Calculated properties

## wurtzite AlN (space group P63mc), Be on Al's site next to C on N's site, charge +1, spin 1/2, about Cs symmetry, nucleus: Al with 3 N at 1.86 to 1.88 Å and 1 C at 1.94 Å, 1.94 Å from the atom with the most spin
HSE06 results
remark: this charge is never the stable one; the isotropic part lacks core polarization
principal ²⁷Al hyperfine coupling of smallest magnitude: -20.6 MHz
²⁷Al principal hyperfine constant Aii (middle in magnitude): -20.7 MHz
principal ²⁷Al hyperfine coupling of largest magnitude: -22.0 MHz

## alpha-Al2O3 (space group R-3c), La on Al's site next to Zr on Al's site, charge +2, spin 1/2, about C1 symmetry, nucleus: Al with 6 O at 1.78 to 2.03 Å, 1.97 Å from the atom with the most spin
HSE06 results
remark: the isotropic part lacks core polarization
principal ²⁷Al hyperfine coupling of smallest magnitude: -12.3 MHz
²⁷Al principal hyperfine constant Aii (middle in magnitude): -13.8 MHz
principal ²⁷Al hyperfine coupling of largest magnitude: -14.6 MHz